Calculated properties

Formula  Space group  Method  Remark  Formation energy [eV/atom]
TiV3  Cmcm  PBEsol  -  0.06
GePbC  #164  PBEsol  -  0.88
Nb4Si4BiSb3  I4mm  SG4  doubtful: it includes the strain energy of another functional's geometry  -0.52
YbCuAs2  #129  PBEsol  -  -0.72
KHBr2  #194  HSE06  -  -1.12
Pt5Pd  #123  MACE-MPA-0 (machine-learned potential)  -  -0.01
Au2Cu8Si  #12  PBEsol  -  -0.05
PtAl4Ge  #123  r2SCAN  -  -0.51
L12 TiIr3  -  PET-MAD-S 1.6 (machine-learned potential)  -  -0.79
Ni2ZnSn3Pb  #8  PBEsol  -  -0.13
La4NiPdN4  #65  PET-OMat-S (machine-learned potential)  -  -1.20
NbIr  #62  PBEsol  -  -0.51
TaNb2As  I-4  PET-OMAD-S (machine-learned potential)  -  -0.42
Y2IrGa3  #194  TM  doubtful: it includes the strain energy of another functional's geometry  -0.82
Sc5ZrP6  #12  r2SCAN  -  -1.70
Fe4CoPt3  I4/mmm  HSE06  doubtful: it includes the strain energy of another functional's geometry  -0.45